Simulation summary

| compound | system | theory | remark | minimum interatomic separation R_min in a collision at 3 eV [angstrom] | minimum interatomic separation R_min in a collision at 10 eV [angstrom] |
|---|---|---|---|---|---|
| isolated Ta⁰–Hg⁰ atom pair | lowest electronic state found, head-on collision, by centre-of-mass energy | scalar-relativistic CCSD(T) | not checked against measurements; lacks spin-orbit coupling, which matters here; less sure, as one determinant describes the pair poorly | 2.123 | 1.840 |